Computed values

We ran DFT (PBE) on the NaCl-type indium(II) telluride(110) surface (11.1 Å slab) and found that its average DOS within approximately ±0.2 eV of the Fermi level is 0.501 states/eV per atom.